formula; system; functional; remark; result
α-cristobalite SiO2(101) surface with 4.9 single silanol groups per nm²; band of the symmetric C-H stretch of CH3 bonded to O (2 modes per cell) at the reacting site after the step O-Hf(OMe)3* → O-HfH(OMe)2* + H2C=O (earlier: Hf(OMe)4 monomer binds at O-H and loses OMe as MeOH), 1.6 nm² cell; r2SCAN+rVV10; the product may have lower forms; "mean length of the bonds involved in the stretch 1.094 Å; k∥ (Cartesian, interatomic, along the bond) 29.4 eV/Å²"
hydroxylated (001) face of monoclinic-phase HfO2 with bridge-bonded OH at an areal density of 7.6 nm⁻²; band of the O-H stretch of OH bonded to two Hf (3 modes per cell) at the reacting site before the step O-H* + MoO2Cl2 → O-MoO2Cl* + HCl, 1.1 nm² cell; PBEsol; -; mean length of the bonds involved in the stretch 0.971 Å
adsorbate-free Ru(0001); "band of the antisymmetric Mo-F stretch of F bonded to Mo and Ru (the higher in wavenumber of 2 such; one mode per cell) at the reacting site after the step MoF6 → MoF5* + F*, 1.0 nm² cell"; rev-vdW-DF2; the product may have lower forms; mean length of the bonds involved in the stretch 2.012 Å
H–Si(100)(2×1) with one Si–H bond per dimer atom; "band of the C-C stretch of CH bonded to two C (mixed with the bend of CH bonded to two C; the 2nd highest in wavenumber of 3 such; one mode per cell) at the reacting site after the step Si-H* + CoCp2 → Si-C5H5* + CoH(C5H5), 1.2 nm² cell"; PBEsol; the product may have lower forms; mean length of the bonds involved in the stretch 1.375 Å